DFT results

Task: estimate the HSEsol result for V(Al)–V(O) in α-Al2O3 (No. 167) (ground-state structure at each charge state q) (remark: the supercell may bias an open shell's anisotropy; not checked against measurements).
Answer: slope of the defect formation energy versus biaxial strain in the (001) plane (tensile positive) for charge state 0 -72 meV/%, rate of change of the formation energy with uniaxial-stress tensile strain along [100], q = 0, lowest value over orientations -74 meV/% and strain derivative of the defect formation energy for uniaxial stress along [100] (tensile strain positive), charge state 0, maximum over defect orientations 18 meV/%

Q: What does DFT-r2SCAN give for interstitial Au in beta-Si3N4 (P63/m) (in its lowest form at each charge) (remark: the supercell may bias an open shell's anisotropy; not checked against measurements)?
A: The slope of the defect formation energy versus biaxial strain in the (001) plane (tensile positive) for charge state 0 is -185 meV/% and the dE_f/dε (uniaxial stress ∥ [100], tensile ε > 0, q = 0) is -53 meV/%.

Task: estimate the DD-r²SCAN result for Fe on La's site in hexagonal La2O3 (P-3m1) (in its lowest form at each charge) (remark: the supercell may bias an open shell's anisotropy; not checked against measurements).
Answer: slope of the defect formation energy versus biaxial strain in the (001) plane (tensile positive) for charge state 0 178 meV/%, rate of change of the formation energy with uniaxial-stress tensile strain along [100], q = 0, lowest value over orientations 34 meV/% and strain derivative of the defect formation energy for uniaxial stress along [100] (tensile strain positive), charge state 0, maximum over defect orientations 34 meV/%

Task: estimate the DD-r²SCAN result for N(O)–V(In) in InGaZnO4 (No. 10) (ordered-cation model, ground-state structure for each q) (remark: the supercell may bias an open shell's anisotropy; not checked against measurements).
Answer: formation energy shift per percent of tensile biaxial (001) strain, q = +1, at E_F = E_V 123 meV/% and rate of change of formation energy with axial tensile strain, stress applied along [100] only, charge +1, electron chemical potential at the valence band maximum -35 meV/%

Q: What does DFT-r2SCAN give for F(i)–H(i) in m-HfO2 (ground-state structure at each charge state q) (remark: the supercell may bias an open shell's anisotropy; not checked against measurements)?
A: The formation energy shift per percent of tensile biaxial (001) strain, q = +1, at E_F = E_V is -44 meV/% and the rate of change of formation energy with axial tensile strain, stress applied along [100] only, charge +1, electron chemical potential at the valence band maximum is 38 meV/%.

Task: estimate the DFT-HSE06 result for Fe(i) in α-quartz SiO2 (No. 154) (ground-state structure at each charge state q) (remark: the supercell may bias an open shell's anisotropy; not checked against measurements).
Answer: formation energy shift per percent of tensile biaxial (001) strain, q = +2, at E_F = E_V -36 meV/%, strain derivative of the defect formation energy for uniaxial stress along [100] (tensile strain positive), charge state +2, E_F at the VBM, minimum over defect orientations -32 meV/% and strain coefficient of the formation energy (tension positive) for uniaxial loading along [100] with free lateral relaxation, most positive over orientations, charge +2, Fermi level at E_V 11 meV/%

Q: What does DD-r²SCAN give for F on O's site next to Li on Ga's site in β-Ga2O3 (C2/m) (in its lowest form at each charge) (remark: the supercell may bias an open shell's anisotropy; not checked against measurements)?
A: The slope of the defect formation energy versus biaxial strain in the (001) plane (tensile positive) for charge state 0 is -45 meV/% and the dE_f/dε (uniaxial stress ∥ [100], tensile ε > 0, q = 0) is -29 meV/%.

Q: What does DFT-r2SCAN give for Cu(Ti) in anatase TiO2 (No. 141) (ground-state structure at each charge state q) (remark: the supercell may bias an open shell's anisotropy; not checked against measurements)?
A: The formation energy shift per percent of tensile biaxial (001) strain, q = -2, at E_F = E_V is -84 meV/% and the rate of change of formation energy with axial tensile strain, stress applied along [100] only, charge -2, electron chemical potential at the valence band maximum is -34 meV/%.

Q: What does DD-r²SCAN give for Al on Sn's site next to F on O's site in rutile SnO2 (P42/mnm) (in its lowest form at each charge) (remark: the supercell may bias an open shell's anisotropy; not checked against measurements)?
A: The formation energy shift per percent of tensile biaxial (001) strain, q = +1, at E_F = E_V is 78 meV/% and the rate of change of formation energy with axial tensile strain, stress applied along [100] only, charge +1, electron chemical potential at the valence band maximum is 16 meV/%.

Q: What does DFT-r2SCAN give for F(O)–V(O) in monoclinic ZrO2 (ground-state structure at each charge state q) (remark: the supercell may bias an open shell's anisotropy; not checked against measurements)?
A: The slope of the defect formation energy versus biaxial strain in the (001) plane (tensile positive) for charge state 0 is -33 meV/% and the dE_f/dε (uniaxial stress ∥ [100], tensile ε > 0, q = 0) is -4 meV/%.

Task: estimate the DD-r²SCAN result for Co(Hf) in ordered Hf0.5Zr0.5O2 (No. 7) (alloy with ordered site occupancies, energetically preferred defect structure taken separately for each charge) (remark: the supercell may bias an open shell's anisotropy; not checked against measurements).
Answer: formation energy shift per percent of tensile biaxial (001) strain, q = -1, at E_F = E_V 38 meV/% and rate of change of formation energy with axial tensile strain, stress applied along [100] only, charge -1, electron chemical potential at the valence band maximum 6 meV/%

Q: What does DD-r²SCAN give for Br(O) in cubic In2O3 (ground-state structure at each charge state q) (remark: the supercell may bias an open shell's anisotropy; not checked against measurements)?
A: The biaxial strain coefficient of the defect formation energy ((001) plane, tensile positive), lowest value over all orientations, charge state +2, Fermi energy at the valence-band edge is -255 meV/%, the (dE_f/dε_∥)_max over orientations, (001) biaxial strain, tension positive, q = +2, E_F = E_VBM is -101 meV/%, the strain derivative of the defect formation energy for uniaxial stress along [110] (tensile strain positive), charge state +2, E_F at the VBM, minimum over defect orientations is -128 meV/% and the strain coefficient of the formation energy (tension positive) for uniaxial loading along [110] with free lateral relaxation, most positive over orientations, charge +2, Fermi level at E_V is -29 meV/%.

Task: estimate the DD-r²SCAN result for Hf(Y) in C-type Y2O3 (ground-state structure at each charge state q) (remark: the supercell may bias an open shell's anisotropy; not checked against measurements).
Answer: biaxial strain coefficient of the defect formation energy ((001) plane, tensile positive), lowest value over all orientations, charge state 0 44 meV/%, max. slope of formation energy vs. (001) biaxial tensile strain across orientational variants of the defect, charge 0 56 meV/%, rate of change of the formation energy with uniaxial-stress tensile strain along [110], q = 0, lowest value over orientations 0 meV/% and strain derivative of the defect formation energy for uniaxial stress along [110] (tensile strain positive), charge state 0, maximum over defect orientations 42 meV/%

Q: What does HSEsol give for a vacancy of Ge next to interstitial H in rutile GeO2 (P42/mnm) (in its lowest form at each charge) (remark: the supercell may bias an open shell's anisotropy; not checked against measurements)?
A: The formation energy shift per percent of tensile biaxial (001) strain, q = -2, at E_F = E_V is -203 meV/%, the strain derivative of the defect formation energy for uniaxial stress along [100] (tensile strain positive), charge state -2, E_F at the VBM, minimum over defect orientations is -64 meV/% and the strain coefficient of the formation energy (tension positive) for uniaxial loading along [100] with free lateral relaxation, most positive over orientations, charge -2, Fermi level at E_V is -41 meV/%.

Task: estimate the DD-r²SCAN result for C on O's site in MgO (Fm-3m) (in its lowest form at each charge) (remark: the supercell may bias an open shell's anisotropy; not checked against measurements).
Answer: slope of the defect formation energy versus biaxial strain in the (001) plane (tensile positive) for charge state 0 -108 meV/%, rate of change of the formation energy with uniaxial-stress tensile strain along [110], q = 0, lowest value over orientations -77 meV/% and strain derivative of the defect formation energy for uniaxial stress along [110] (tensile strain positive), charge state 0, maximum over defect orientations -24 meV/%